DFT results

orthorhombic In1 O3 Ru1 (Pnma) by DFT (PBEsol) → formation energy -1.2 eV per atom
Sr2NiO3F (P4/nmm) by optB86b-vdW (remark: doubtful: it includes the strain energy of another functional's geometry) → formation energy -2.6 eV per atom
cubic In2 N1 Sc6 (Fm$\bar{3}$m) by DFT (PBEsol) → formation energy -0.8 eV per atom
BaGaO3 (Pm-3m) by TPSS → formation energy -2.0 eV per atom
orthorhombic thallium lead iodide (TlPbI$_{3}$) (Cmcm) by DFT (PBEsol) → formation energy -0.8 eV per atom
hexagonal Cr1 Mo1 P2 (P$\bar{6}$m2), P$\bar{6}$m2 atomic arrangement with 6% mixed pairs by rev-vdW-DF2 (remark: doubtful: it includes the strain energy of another functional's geometry) → formation energy -0.6 eV per atom
CoPd5Si3 (I-4m2) by hybrid DFT (HSE06) → formation energy -0.6 eV per atom
Pb2MgS3 (Amm2) by DFT (PBEsol) → formation energy -0.7 eV per atom
cubic Li1 Ni1 Pd1 Sc1 (F$\bar{4}$3m) by DFT (PBEsol) → formation energy -0.4 eV per atom
monoclinic I1 Mg1 Sb1 Se2 (C2/m) by hybrid DFT (HSE06) → formation energy -0.8 eV per atom
Y3As2 (R-3m) by MACE-MPA-0 (machine-learned potential) → formation energy -1.2 eV per atom
monoclinic Ag7 Cu3 (C2/m) by r2SCAN+D3(BJ)-ATM (remark: doubtful: it includes the strain energy of another functional's geometry) → formation energy 0.1 eV per atom
monoclinic Ge2 Te4 Ti1 (C2/m) by MS2 (remark: doubtful: it includes the strain energy of another functional's geometry) → formation energy -0.3 eV per atom
orthorhombic Fe1 Ga2 Hf1 (Cmcm) by hybrid DFT (HSE06) (remark: doubtful) → formation energy -0.3 eV per atom
rhombohedral Rh4 S3 Sb4 Se1 (R3) by rSCAN (remark: doubtful: it includes the strain energy of another functional's geometry) → formation energy -0.6 eV per atom
tetragonal Ga1 Mn1 Sc2 (P4/mmm) by DFT (r2SCAN) → formation energy -0.4 eV per atom